| Crystal | Symmetry | Theory | Remark | Highest-frequency Γ mode without LO–TO splitting [1/cm] |
|---|---|---|---|---|
| PdAsO4 | I41md | SevenNet-0 (machine-learned potential) | without LO-TO splitting | 632 |
| CaLaIrCu intermetallic | Amm2 | PET-OMat-S (machine-learned potential) | without LO-TO splitting | 179 |
| Mn₃Sn₂ intermetallic | R3̄m | r²SCAN | not the ground state; doubtful; without LO-TO splitting | 248 |
| cesium telluride (Cs₂Te₃) | Immm | PBEsol | without LO-TO splitting | 137 |
| Ti₅Fe₄Rh intermetallic | P4/mmm | PBEsol | without LO-TO splitting | 371 |
| Mg₃La₃Pd₂In intermetallic | P6̄2m | PBEsol | without LO-TO splitting | 260 |
| lanthanum rhodium germanide (LaRhGe) | I4₁md | PET-OMAD-S (machine-learned potential) | doubtful: it relaxed to a cell whose proportions differ from the given one's by over 8%; without LO-TO splitting | 227 |
| La₃PSe₂ | Immm | PBEsol | without LO-TO splitting | 261 |